Calculations on N on O's site in monoclinic ZrO2 (P21/c) (charge +2, spin 1/2, on the O site with 3 Zr at a mean 2.09 Å, about C1 symmetry, nucleus: Zr with 7 O at 2.07 to 2.30 Å, 3.13 Å from the atom with the most spin) with hybrid DFT (HSE06) (remark: the isotropic part is numerically unsure by about 3 MHz; the isotropic part lacks core polarization) yield an A(⁹¹Zr) principal value (smallest in magnitude) of -10.7 MHz, an A(⁹¹Zr) principal value (middle in magnitude) of -10.7 MHz and a largest-magnitude principal value of the ⁹¹Zr hyperfine tensor of -16.2 MHz.